[DD-r2SCAN] 4H-SiC (P63mc), Mg on Si's site next to Si on C's site, on the quasi-cubic site of C and the quasi-cubic site of Si, net spin 0 μB at charge 0 and 1 μB at charge -1 (remark: such values missed their lab check): 0 K emission peak width (FWHM) for capture of a CBM electron by the 0 charge state = 0.36 eV, PL FWHM (0 K, hole capture, initial charge -1) = 0.33 eV
[HISS] m-HfO₂, Ni in an interstitial position, net spin 0 μB at charge +2 and 1 μB at charge +1 (remark: a lower electronic state was found; the host also self-traps holes; such values missed their lab check): PL FWHM (0 K, hole capture, initial charge +1) = 0.64 eV
[r2SCAN] beta-Si₃N₄, Hf–vacancy defect pair (Hf_Si–V_N), on the N site with 3 Si neighbours at a mean 1.74 Å, net spin 1 μB at charge -2 and 0 μB at charge -3 (remark: such values missed their lab check): PL FWHM (0 K, hole capture, initial charge -3) = 0.61 eV
[HISS] ordered Hf₀.₅Zr₀.₅O₂ (Pc, no. 7), Hf-site Rh, net spin 1 μB at charge -2 and 0 μB at charge -3, in a metastable form at charge -3 (remark: a lower electronic state was found; one vibration describes it poorly; the host also self-traps holes; such values missed their lab check): PL FWHM (0 K, hole capture, initial charge -3) = 0.50 eV
[HSE06] theta-Al₂O₃, vacancy on the O sublattice, on the O site with 3 Al neighbours at a mean 1.79 Å, net spin 1 μB at charge +1 and 0 μB at charge 0, in a metastable form at charge +1 (remark: one charge is never the lowest (negative U); such values missed their lab check): 0 K emission peak width (FWHM) for capture of a CBM electron by the +1 charge state = 0.73 eV, PL FWHM (0 K, hole capture, initial charge 0) = 0.71 eV
[r2SCAN] rhombohedral perovskite LaAlO₃, vacancy on the La sublattice, net spin 1 μB at charge -2 and 0 μB at charge -3 (remark: depends on the cell's size; such values missed their lab check): 0 K emission peak width (FWHM) for capture of a CBM electron by the -2 charge state = 0.38 eV
[DD-r2SCAN] wurtzite AlN (P6₃mc, no. 186), Al-site Mo, net spin 0 μB at charge +3 and 1 μB at charge +2 (remark: such values missed their lab check): 0 K emission peak width (FWHM) for capture of a CBM electron by the +3 charge state = 0.58 eV
[HSE06] monoclinic ZrO2 (P21/c), interstitial Zr, net spin 0 μB at charge 0 and 1 μB at charge -1, in a metastable form at charge 0 (remark: one vibration describes it poorly; the host also self-traps holes; such values missed their lab check): PL FWHM (0 K, hole capture, initial charge -1) = 0.38 eV
[HSE06] ZB GaAs, N–vacancy defect pair (N_As–V_As), net spin 0 μB at charge +1 and 1 μB at charge 0 (remark: one charge is never the lowest (negative U); such values missed their lab check): PL FWHM (0 K, hole capture, initial charge 0) = 0.17 eV
[DD-r2SCAN] diamond cubic Si (Fd-3m, no. 227), Pt–F defect pair (Pt_Si–Fᵢ), net spin 0 μB at charge +1 and 1 μB at charge 0, in a metastable form at charge 0 (remark: it has rearranged away from the named sites; such values missed their lab check): 0 K emission peak width (FWHM) for capture of a CBM electron by the +1 charge state = 0.08 eV, PL FWHM (0 K, hole capture, initial charge 0) = 0.08 eV
[HISS] bixbyite In₂O₃, In-site Tc, on the In site with 6 O neighbours at a mean 2.19 Å, net spin 1 μB at charge +3 and 2 μB at charge +2 (remark: such values missed their lab check): 0 K emission peak width (FWHM) for capture of a CBM electron by the +3 charge state = 0.54 eV
[HSE06] low quartz (SiO₂), Si-site Tc, net spin 1 μB at charge +2 and 2 μB at charge +1 (remark: such values missed their lab check): 0 K emission peak width (FWHM) for capture of a CBM electron by the +2 charge state = 0.64 eV
[DD-r2SCAN] hexagonal La₂O₃, La-site Sb, net spin 1 μB at charge +1 and 0 μB at charge 0 (remark: one charge is never the lowest (negative U); the host also self-traps holes; such values missed their lab check): PL FWHM (0 K, hole capture, initial charge 0) = 0.48 eV
[HISS] zinc blende GaP (F-43m, no. 216), Ga-site Ta, net spin 0 μB at charge +2 and 1 μB at charge +1 (remark: such values missed their lab check): 0 K emission peak width (FWHM) for capture of a CBM electron by the +2 charge state = 0.16 eV
[HISS] bixbyite Sc₂O₃, vacancy on the Sc sublattice, on the Sc site with 6 O neighbours at a mean 2.12 Å, net spin 0 μB at charge +1 and 1 μB at charge 0 (remark: the spin is unsure; may be a broken-symmetry spin state; such values missed their lab check): 0 K emission peak width (FWHM) for capture of a CBM electron by the +1 charge state = 0.65 eV
[HSE06] diamond-cubic Ge (Fd-3m), Pd on Ge's site, net spin 0 μB at charge 0 and 1 μB at charge -1 (remark: the spin is unsure; such values missed their lab check): 0 K emission peak width (FWHM) for capture of a CBM electron by the 0 charge state = 0.06 eV
[HISS] diamond (C), substitutional Au impurity, net spin 2 μB at charge -1 and 1 μB at charge -2 (remark: such values missed their lab check): 0 K emission peak width (FWHM) for capture of a CBM electron by the -1 charge state = 0.16 eV, PL FWHM (0 K, hole capture, initial charge -2) = 0.17 eV
[HISS] rutile SnO₂ (P4₂/mnm, no. 136), Sn-site Ir, net spin 1 μB at charge +2 and 2 μB at charge +1 (remark: such values missed their lab check): 0 K emission peak width (FWHM) for capture of a CBM electron by the +2 charge state = 0.53 eV
[HISS] h-BN, B-site Al, net spin 1 μB at charge -1 and 0 μB at charge -2 (remark: one charge is never the lowest (negative U); such values missed their lab check): PL FWHM (0 K, hole capture, initial charge -2) = 0.64 eV
[HISS] rutile (TiO₂), Ti-site Tc, net spin 2 μB at charge +1 and 3 μB at charge 0 (remark: depends on the cell's size; such values missed their lab check): 0 K emission peak width (FWHM) for capture of a CBM electron by the +1 charge state = 0.59 eV
[DD-r2SCAN] cubic BAs (F-43m, no. 216), B-site Cr, net spin 2 μB at charge +1 and 3 μB at charge 0 (remark: may be a broken-symmetry spin state; such values missed their lab check): 0 K emission peak width (FWHM) for capture of a CBM electron by the +1 charge state = 0.12 eV, PL FWHM (0 K, hole capture, initial charge 0) = 0.13 eV
[HSE06] wurtzite GaN, In–N defect pair (In_Ga–Nᵢ), net spin 1 μB at charge 0 and 0 μB at charge -1 (remark: the pair isn't bound at some charges; such values missed their lab check): PL FWHM (0 K, hole capture, initial charge -1) = 0.44 eV